DFT results

With r2SCAN meta-GGA, we obtain for an O atom (bonded to 4 In; 3.40 Å from the defect) at two interstitial H from a split H2 (charge 0; as one H on metal and a hydroxyl; the metals nearest to either H are In at 1.8 Å, Zn at 2.3 Å, In at 2.6 Å, In at 2.8 Å and In at 3.2 Å) in amorphous oxide of In and Zn in the atomic ratio 5:1 (remark: such values missed their lab check; a learned potential made the glass) a nuclear quadrupole coupling constant C_Q of ¹⁷O of 2.57 MHz and a η (EFG) of 0.46.
Calculations on the etch step (*N)2(*NH)Si(NH2) + HCl(g) + H2O(g) → (*N)2(*NH)SiCl + H2O(g) + NH3(g) (HCl replacing NH2, with H2O as the proton's relay) on β-Si₃N₄(0001) surface with 6.0 NH₂ and 6.0 NH groups per nm² (1.50 nm^2 surface supercell) with transition-state theory on r²SCAN+rVV10 (remark: this method missed its lab check on barriers; a higher saddle may lie on the way; the saddle covers only a later part of the step) yield a log10 of the first-order rate constant in s⁻¹ for reaction of the adsorbed reactant at 25 °C of -21.3, a log10 of the first-order rate constant in s⁻¹ for reaction of the adsorbed reactant at 250 °C of -6.3 and a log10 of the first-order rate constant in s⁻¹ for reaction of the adsorbed reactant at 600 °C of 1.9.
Calculations on an O atom (bonded to 2 Zr at 1.97 to 2.00 Å with an angle of 142°; 5.4 Å from the defect's centre; 5.1 Å into the amorphous ZrO2 from the other interface) at an O vacancy (charge 0; 1.8 Å into the amorphous ZrO2 from the interface) in a stack of amorphous ZrO2 on amorphous Al2O3 with r²SCAN ΔSCF on HSE06 geometries (remark: atoms' shifts narrowly missed their lab check; one small model of the interface) yield an O 1s core-level shift relative to the same atom in the defect-free structure of -0.06 eV.
With RPBE ΔSCF on r²SCAN+rVV10 geometries, we obtain for an O atom (in Cl2MoO; bonded to Mo, and to Ir of the surface) of the adsorbed product of the step MoO2Cl2 → MoOCl2* + O* on adsorbate-free Ir (111) facet (coverage = 0.98/nm2) (remark: not checked against measurements; the product may have lower forms) an O 1s binding energy shift relative to O bonded to Mo in gas-phase MoO₂Cl₂ (work function of the adsorbate-free surface added) of -2.55 eV.